First-principles data

At the r²SCAN level, a mercury-on-zinc substitution (Hg(Zn)) in CsAuZnTe2 [C2/m, monoclinic] (sublattice concentration 1/6) shows a lattice constant a of 6.811 Å, a b of 14.58 Å, a c lattice constant of 7.185 Å, a ⟨d⟩ from the doped site to its 4 NNs of 2.863 Å and a relative change in volume per atom of 1.538 %.
According to PBEsol, a (010) film of MgSc3Zn (~10 Å slab cut parallel to the {001} planes of the tetragonal parent structure) has a lattice constant a of 4.677 Å, a b of 4.683 Å, a mean nearest-neighbour distance of 2.911 Å and a thickness excluding van der Waals radii of 7.000 Å.
According to PBEsol, BaAuSn [Cmcm, orthorhombic] has a lattice constant a of 4.699 Å, a c lattice constant of 9.724 Å, a mass per unit volume of 8.142 g/cc, a mean nearest-neighbour distance of 3.010 Å and a mean nearest-neighbour (NN) distance of barium for a coordination number of 12 of 3.636 Å.
At the r²SCAN level, TiTaW4 [Cmmm] shows a lattice constant a of 4.487 Å, a b of 9.655 Å and a c lattice constant of 4.487 Å.
At the r2SCAN+rVV10 level, Ge8SSe6Te [Cm, monoclinic] shows a lattice constant a of 22.08 Å, a b of 7.665 Å and a c lattice constant of 9.045 Å.
At the HSE06 level, a titanium-on-calcium substitution (Ti(Ca)) in fluorite CaF2 (sublattice concentration 1/16) shows a lattice constant a of 5.448 Å, a ⟨d⟩ from the doped site to its 8 NNs of 2.291 Å and a relative change in volume per atom of -1.053 %.
According to r²SCAN, a titanium-on-scandium substitution (Ti(Sc)) (site 2 of 3) in Sc3HfC2Sb2 [P3m1, trigonal] (sublattice concentration 1/12) has a lattice constant a of 3.404 Å, a c lattice constant of 14.02 Å, a ⟨d⟩ from the doped site to its 3 NNs of 2.162 Å and a relative change in volume per atom of -1.263 %.
At the HSE06 level, Ba2Bi2NiTe2O12 [R-3, rhombohedral] shows a lattice constant a of 5.639 Å, a c lattice constant of 28.14 Å, a mass per unit volume of 7.706 g/cc, a mean nearest-neighbour distance of 2.052 Å and a mean nearest-neighbour (NN) distance of barium for a coordination number of 12 of 2.940 Å.
According to r²SCAN, a phosphorus-on-sulfur substitution (P(S)) in CoAsS [P2_13, cubic] (doped with 25% phosphorus) has a lattice constant a of 5.558 Å, a ⟨d⟩ from the doped site to its 4 NNs of 2.265 Å and a relative change in volume per atom of 0.047 %.
As measured, Nb2AlC (P63/mmc) has a = 3.1, c = 13.8 Å (MAX phase) and a density of 6.34 g/cm³ (polycrystal). According to r²SCAN, Nb2AlC MAX phase [P63/mmc] has a lattice constant a of 3.106 Å, a c lattice constant of 13.93 Å, a mass per unit volume of 6.415 g/cc, a mean nearest-neighbour distance of 2.354 Å and a mean nearest-neighbour (NN) distance of aluminum for a coordination number of 12 of 2.987 Å.
According to r²SCAN, Al substituting for Fe in MnFeSi [P-62m] (16.7% Al) has a lattice constant a of 6.414 Å, a c lattice constant of 3.097 Å, a ⟨d⟩ from the doped site to its 4 NNs of 2.485 Å and a relative change in volume per atom of 1.291 %.
According to r²SCAN, an yttrium-on-barium substitution (Y(Ba)) in BaO [P4_2/mnm, tetragonal] (sublattice concentration 1/16) has a lattice constant a of 7.050 Å, a c lattice constant of 4.295 Å, a ⟨d⟩ from the doped site to its 4 NNs of 2.170 Å and a relative change in volume per atom of -1.445 %.
At the r²SCAN level, a lutetium-on-scandium substitution (Lu(Sc)) in La3Sc2Ge3 [P6_3/mcm, hexagonal] (sublattice concentration 1/8) shows a lattice constant a of 8.731 Å, a c lattice constant of 6.377 Å, a ⟨d⟩ from the doped site to its 8 NNs of 3.171 Å and a relative change in volume per atom of 0.591 %.
At the r²SCAN level, Al3P2Sb [P-4m2, tetragonal] shows a lattice constant a of 4.041 Å and a c lattice constant of 17.07 Å.
According to r²SCAN, Ga5Al3P2As6 [Pm] has a lattice constant a of 6.876 Å, a b of 3.975 Å and a c lattice constant of 13.19 Å.
At the r²SCAN level, HfTe [P-6m2] shows a lattice constant a of 3.751 Å and a c lattice constant of 3.848 Å.
At the r²SCAN level, H substituting for O (6-fold site) in KNbO3 [Amm2] (1 in 18) shows a lattice constant a of 3.984 Å, a b of 5.680 Å, a c lattice constant of 5.681 Å, a ⟨d_NN⟩ at the dopant site of 2.185 Å and a relative change in volume per atom of -1.214 %.
At the r²SCAN level, LiNbCl6 [R-3, rhombohedral] shows a lattice constant a of 6.232 Å and a c lattice constant of 16.96 Å.
According to r²SCAN, a sulfur-on-phosphorus substitution (S(P)) in Ta3AsP2 [P-6m2, hexagonal] (sublattice concentration 1/8) has a lattice constant a of 3.345 Å, a c lattice constant of 10.06 Å, a ⟨d⟩ from the doped site to its 6 NNs of 2.538 Å and a relative change in volume per atom of -0.290 %.
According to r²SCAN, an iridium-on-platinum substitution (Ir(Pt)) in fluorite-type PtSn2 (sublattice concentration 1/8) has a lattice constant a of 6.457 Å, a ⟨d⟩ from the doped site to its 8 NNs of 2.764 Å and a relative change in volume per atom of -1.087 %.
According to HSE06, InGa4P4As [Cm, monoclinic] has a lattice constant a of 13.09 Å, a b of 3.950 Å, a c lattice constant of 9.700 Å, a mass per unit volume of 4.500 g/cc, a mean nearest-neighbour distance of 2.389 Å and a lattice angle β of the conventional cell of 119.3 deg.
At the r²SCAN level, an yttrium-on-silver substitution (Y(Ag)) in phi-AgIn2 [I4/mcm, tetragonal] (doped with 25% yttrium) shows a lattice constant a of 6.933 Å, a c lattice constant of 5.992 Å, a ⟨d⟩ from the doped site to its 10 NNs of 3.177 Å and a relative change in volume per atom of 6.498 %.
At the r²SCAN level, Pb substituting for Al in Ga2AlPAs2 [C2] (1 in 6) shows a lattice constant a of 5.638 Å, a b of 16.93 Å, a c lattice constant of 5.648 Å, a ⟨d⟩ from the doped site to its 4 NNs of 2.715 Å and a relative change in volume per atom of 2.382 %.
According to r²SCAN, a silicon-on-phosphorus substitution (Si(P)) (next to 3 Nb and 3 Ta) in Ta2Nb4As3P3 [C2, monoclinic] (sublattice concentration 1/9) has a lattice constant a of 4.809 Å, a b of 11.58 Å, a c lattice constant of 7.579 Å, a ⟨d⟩ from the doped site to its 6 NNs of 2.587 Å and a relative change in volume per atom of 0.282 %.